Calculated properties

α-Al2O3 (R-3c), N on O's site next to a vacancy of O, charge +2, spin 1/2, about C1 symmetry, nucleus: Al with 4 O at 1.75 to 1.96 Å and 1 N at 1.86 Å, 1.86 Å from the atom with the most spin; PBEsol on HSE06 geometries (remark: the isotropic part lacks core polarization); isotropic ²⁷Al hyperfine coupling a: -29.0 MHz; axial ²⁷Al hyperfine coupling b (A∥ = a + 2b): 0.99 MHz